[r2SCAN+D3(BJ)-ATM+SOC] In3CuSr in I4mm, Ba on the Sr site, 1 in 5: density of electronic states g(E) within roughly 0.4 eV on either side of the Fermi level = 0.382 states/eV per atom